Calculated properties

r²SCAN gives BeZnTe2 (I-42d) (species: H2O O2) an energy given off on taking up H2O of 2.53 eV per molecule, a mass that the first step takes up as H2O of 5.5 %, an energy given off on taking up O2 of 10.03 eV per molecule and a mass that the first step takes up as O2 of 4.9 %.

r²SCAN+rVV10 gives MgBa2Cl6 (P21/c) (species: H2O) an energy given off on taking up H2O of 1.01 eV per molecule and a mass that the first step takes up as H2O of 3.5 %.